DFT results

When FeRhCoSi [F4̄3m] is calculated with MACE-MPA-0 (machine-learned potential) (remark: doubtful: the cell is unstable against strain in DFT), the longitudinal speed of sound in a polycrystal is 6.132 km/s, the transverse speed of sound in a polycrystal is 2.741 km/s and the elastic Debye temperature is 399.6 K.

When CdZn3O4 [P-4m2] is calculated with AK13, the mean electronic relative permittivity is 4.189 and the long-wavelength refractive index (mean over directions) is 2.047.